compound, case, theory, remark, result
Si(100)-(2×1) with the dangling bond of every dimer atom saturated by one H, "O atom (in CH3O2; bonded to C, and to Si of the surface) of reacted HCOOH (turned into CH3O2 (with H from the slab, on Si)), coverage 0.85 × 10¹⁴ cm⁻²", r2SCAN ΔSCF on r2SCAN+rVV10 geometries, other products may be lower, "O 1s binding energy (referenced to the vacuum level of the adsorbate-free surface, calibrated to one measured line) 536.49 eV"
hydroxylated α-quartz SiO2(0001) (9.7 geminal OH/nm²), "surface O atom (bonded to Si, and to Si of the adsorbate; accepting an H bond from O; 0.1 Å above the adsorbate-free surface's top heavy atom) beside the adsorbed product of the step O-H* + SiMe3(NMe2) → O-SiMe3* + HNMe2, coverage 0.70 × 10¹⁴ cm⁻²", r2SCAN ΔSCF on r2SCAN+rVV10 geometries, "its lab check passed, but had no case like this; the product may have lower forms", "O 1s binding energy (referenced to the vacuum level of the adsorbate-free surface, calibrated to one measured line) 537.67 eV; O 1s core-level shift with respect to the substrate line -0.34 eV; O 1s core-level shift excluding final-state screening, relative to the same line of the substrate -0.22 eV; final-state term of ΔE_B(O 1s) relative to the substrate peak -0.12 eV"
bare NiAl(110), "O atom (bonded to H and O, and to Al of the surface) of intact adsorbed H2O2, coverage 1.08 per nm²", PBEsol ΔSCF on r2SCAN+rVV10 geometries, "its lab check passed, but had no case like this; at best metastable, as a reacted form is lower", O 1s XPS peak position on a Fermi-referenced binding-energy scale calibrated with one measured line 533.30 eV
orthorhombic Hf0.5Zr0.5O2 between TiN(111) electrodes with 5.6 more O per nm², O atom (bonded to 2 Hf at 2.10 to 2.20 Å and 2 Ti at 2.23 to 2.41 Å; 2.3 Å from the defect's centre; 1.5 Å into the orthorhombic Hf0.5Zr0.5O2 from the electrode's outer plane that the polarization points towards) at a Ti vacancy (in the electrode's outer plane that the polarization points towards) in a stack, PBEsol ΔSCF on r2SCAN geometries, atoms' shifts narrowly missed their lab check; one small model of the interface; the oxide has a head-to-head domain wall; the oxide's binding energies are probably too high, Fermi-level-referenced O 1s binding energy (calibrated with one measured line) 531.31 eV
hydroxylated (-111) face of monoclinic-phase HfO2 bearing 2.3 terminal and 2.3 bridging OH groups per square nanometer, "surface O atom (bonded to 3 Hf, and to Si of the adsorbate; 1.3 Å below the adsorbate-free surface's top heavy atom) beside the adsorbed product of the step O-H* + Si(nPr)(OMe)3 → O-Si(nPr)(OMe)2* + MeOH, coverage 0.76 × 10¹⁴ cm⁻²", PBEsol ΔSCF on r2SCAN+rVV10 geometries, "its lab check passed, but had no case like this; the product may have lower forms", "O 1s binding energy (referenced to the vacuum level of the adsorbate-free surface, calibrated to one measured line) 535.55 eV; O 1s core-level shift with respect to the substrate line 0.20 eV"
hydroxylated α-Al2O3(0001) surface with 15.3 bridging OH groups per nm², "surface O atom (bonded to 2 Al, and to Mo of the adsorbate; accepting an H bond from O; 0.1 Å above the adsorbate-free surface's top heavy atom) beside the adsorbed product of the step O-H* + Mo(NtBu)2(NMe2)2 → O-Mo(NtBu)2(NMe2)* + HNMe2, coverage 0.73 × 10¹⁴ cm⁻²", r2SCAN ΔSCF on r2SCAN+rVV10 geometries, "its lab check passed, but had no case like this; the product may have lower forms", "O 1s binding energy (referenced to the vacuum level of the adsorbate-free surface, calibrated to one measured line) 534.28 eV; O 1s core-level shift with respect to the substrate line 0.04 eV; O 1s core-level shift excluding final-state screening, relative to the same line of the substrate 0.76 eV; final-state term of ΔE_B(O 1s) relative to the substrate peak -0.72 eV"
amorphous HfO2 capacitor with W(110) electrodes and 6.2 excess O atoms per nm², mean line of the regular O atoms 3 to 5.5 Å from the metal in the amorphous HfO2 in a stack, PBEsol ΔSCF on r2SCAN geometries, "one small model of the interface; the stack has a lower, rebuilt form; the oxide's binding energies are probably too high", Fermi-level-referenced O 1s binding energy (calibrated with one measured line) 531.28 eV
"Ru(0001), with a quarter layer of O in hcp hollows (2×2)", "surface O atom (bonded to 3 Ru, and to Hf of the adsorbate; 0.1 Å above the adsorbate-free surface's top heavy atom) beside intact adsorbed HfCp(NMe2)3, coverage 0.99 per nm²", RPBE ΔSCF on r2SCAN+rVV10 geometries, "its lab check passed, but had no case like this", O 1s XPS peak position on a Fermi-referenced binding-energy scale calibrated with one measured line 530.70 eV
bare TiN(100) surface, "O atom (bonded to C, and to Ti of the surface; accepting an H bond from O) of intact adsorbed hexafluoroacetylacetone (enol), coverage 0.86 × 10¹⁴ cm⁻²", r2SCAN ΔSCF on r2SCAN+rVV10 geometries, "its lab check passed, but had no case like this; at best metastable, as a reacted form is lower", O 1s XPS peak position on a Fermi-referenced binding-energy scale calibrated with one measured line 531.57 eV
amorphous InGaZnO4 with a surface OH density of 6.9 nm⁻², "surface O atom (bonded to H and Ga, and to W of the adsorbate; donating an H bond to O; 1.4 Å below the adsorbate-free surface's top heavy atom) beside the adsorbed product of the step O-H* + WF6 → O-WF5* + HF, coverage 0.86 × 10¹⁴ cm⁻²", r2SCAN ΔSCF on r2SCAN+rVV10 geometries, "its lab check passed, but had no case like this; one small patch, and a learned potential made the glass; the surface is metastable, as it has a lower form; the product may have lower forms", "O 1s binding energy (referenced to the vacuum level of the adsorbate-free surface, calibrated to one measured line) 537.15 eV; O 1s core-level shift with respect to the substrate line 2.60 eV; O 1s core-level shift excluding final-state screening, relative to the same line of the substrate 1.48 eV; final-state term of ΔE_B(O 1s) relative to the substrate peak 1.12 eV"
TaN(001)/a-HfO2/TaN(001) stack with 4.8 extra O atoms per nm², O atom (bonded to 3 Hf at 2.09 to 2.15 Å; 4.3 Å into the amorphous HfO2 from the electrode's outer plane) in a stack, r2SCAN ΔSCF, "atoms' shifts narrowly missed their lab check; one small model of the interface; the stack has a lower, rebuilt form; the oxide's binding energies are probably too high", Fermi-level-referenced O 1s binding energy (calibrated with one measured line) 530.76 eV
clean Ir(111) surface, "O atom (bonded to C and Si, and to Ir of the surface) of intact adsorbed SiMe3(OMe), coverage 0.98 × 10¹⁴ cm⁻²", PBEsol ΔSCF on r2SCAN+rVV10 geometries, "its lab check passed, but had no case like this", O 1s XPS peak position on a Fermi-referenced binding-energy scale calibrated with one measured line 531.94 eV
(0001)-oriented β-Si3N4 with surface concentrations of 6.0 × 10¹⁴ NH2/cm² and 6.0 × 10¹⁴ NH/cm², "O atom (in C8H11O2Si; bonded to C and Si; one of 2 alike) of the adsorbed product of the step N-H* + SiPh(OMe)3 → N-SiPh(OMe)2* + MeOH, coverage 0.67 × 10¹⁴ cm⁻²", PBEsol ΔSCF on r2SCAN+rVV10 geometries, "its lab check passed, but had no case like this; the product may have lower forms", "O 1s binding energy (referenced to the vacuum level of the adsorbate-free surface, calibrated to one measured line) 536.51 eV"
bare MgO(100) surface, "surface O atom (bonded to H and 5 Mg; donating an H bond to F; 0.1 Å above the adsorbate-free surface's top heavy atom) beside reacted HF (split into F (on Mg) and H (on O)), coverage 0.71 × 10¹⁴ cm⁻²", r2SCAN ΔSCF on r2SCAN+rVV10 geometries, "its lab check passed, but had no case like this; other products may be lower", "O 1s binding energy (referenced to the vacuum level of the adsorbate-free surface, calibrated to one measured line) 535.70 eV; O 1s core-level shift with respect to the substrate line 1.83 eV; O 1s core-level shift excluding final-state screening, relative to the same line of the substrate 1.34 eV; final-state term of ΔE_B(O 1s) relative to the substrate peak 0.49 eV"
TaN(001)/a-SiO2/TaN(001) stack with 4.0 extra O atoms per nm², mean line of the regular O atoms 3 to 5.5 Å from the metal in the amorphous SiO2 in a stack, LAK ΔSCF on r2SCAN geometries, one small model of the interface; the oxide's binding energies are probably too high, Fermi-level-referenced O 1s binding energy (calibrated with one measured line) 532.63 eV
clean Co(0001) surface, "O atom (bonded to H and C, and to Co of the surface) of intact adsorbed MeOH, coverage 1.19 × 10¹⁴ cm⁻²", PBEsol ΔSCF on r2SCAN+rVV10 geometries, -, O 1s XPS peak position on a Fermi-referenced binding-energy scale calibrated with one measured line 533.12 eV
clean Cu(111) surface, "O atom (in Cl2OP; bonded to P, and to Cu of the surface) of reacted POCl3 (split into Cl2OP (on Cu) and Cl (on Cu)), coverage 1.14 × 10¹⁴ cm⁻²", PBEsol ΔSCF on r2SCAN+rVV10 geometries, "its lab check passed, but had no case like this; other products may be lower", O 1s XPS peak position on a Fermi-referenced binding-energy scale calibrated with one measured line 530.48 eV
"hydroxylated monoclinic ZrO2(-111), with 4.5 bridging OH per nm²", "O atom (in C5H9O2; bonded to C, and to Zr of the surface; accepting an H bond from O; one of 2 alike) of reacted tBuCOOH (split into C5H9O2 (on Zr) and H (on O)), coverage 0.75 per nm²", HSE06 ΔSCF on r2SCAN+rVV10 geometries, "its lab check passed, but had no case like this; other products may be lower", "O 1s binding energy (referenced to the vacuum level of the adsorbate-free surface, calibrated to one measured line) 536.48 eV; O 1s core-level shift with respect to the substrate line 1.85 eV"
hydroxylated (001) surface of anatase TiO2 with 4.7 terminal OH groups per nm², "O atom (in C6H15O3Ti; bonded to C and Ti, and to Ti of the surface) of the adsorbed product of the step O-Ti(OiPr)3* + H2O → O-Ti(OH)(OiPr)2* + iPrOH (earlier: Ti(OiPr)4 binds at O-H and loses OiPr as iPrOH), coverage 0.78 × 10¹⁴ cm⁻²", PBEsol ΔSCF on r2SCAN+rVV10 geometries, "its lab check passed, but had no case like this; the real surface's full reconstruction is left out; the product may have lower forms", "O 1s binding energy (referenced to the vacuum level of the adsorbate-free surface, calibrated to one measured line) 536.80 eV; O 1s core-level shift with respect to the substrate line 1.11 eV"
TiN(001)/a-Al2O3/TiN(001) MIM structure, O atom (bonded to 3 Al at 1.76 to 1.92 Å; 4.1 Å into the amorphous Al2O3 from the electrode's outer plane) in a stack, r2SCAN ΔSCF, "atoms' shifts narrowly missed their lab check; one small model of the interface; the stack has a lower, rebuilt form; the oxide's binding energies are probably too high", Fermi-level-referenced O 1s binding energy (calibrated with one measured line) 532.27 eV
clean Rh(111) surface, "O atom (bonded to C) of intact adsorbed CO, coverage 1.01 × 10¹⁴ cm⁻²", r2SCAN ΔSCF on r2SCAN+rVV10 geometries, -, O 1s XPS peak position on a Fermi-referenced binding-energy scale calibrated with one measured line 530.32 eV
bare RuAl(110), "O atom (in C5CrO5; bonded to C, and to Ru of the surface; one of 2 alike) of reacted Cr(CO)6 (split into C5CrO5 (on Al and Ru) and CO (on Al and Ru)), coverage 1.00 per nm²", RPBE ΔSCF on r2SCAN+rVV10 geometries, "its lab check passed, but had no case like this; other products may be lower", O 1s XPS peak position on a Fermi-referenced binding-energy scale calibrated with one measured line 530.79 eV
bare AlN(10-10) surface, "O atom (bonded to H and O, and to Al of the surface) of intact adsorbed H2O2, coverage 1.08 × 10¹⁴ cm⁻²", HSE06 ΔSCF on r2SCAN+rVV10 geometries, "its lab check passed, but had no case like this; at best metastable, as a reacted form is lower; less sure, as electrons probably drifted into a level that the hole pulls down", "O 1s binding energy (referenced to the vacuum level of the adsorbate-free surface, calibrated to one measured line) 539.95 eV"
a-SiO2/a-InGaZnO4 stack (model 2), mean line of the regular O atoms inside the amorphous InGaZnO4 in a stack, r2SCAN ΔSCF on HSE06 geometries, one small model of the interface, E_CL(O 1s) − E_VBM(a-InGaZnO4) on a binding-energy scale calibrated to one measured line 528.75 eV
pristine (110) facet of rutile-type SnO2, surface O atom (bonded to 2 Sn; level with the surface's top heavy atom; one of 6 alike), PBEsol ΔSCF on r2SCAN+rVV10 geometries, "its lab check passed, but had no case like this", "O 1s ionization potential (IP, relative to vacuum, aligned to one experimental line) 535.47 eV; O 1s core-level shift with respect to the substrate line -1.36 eV"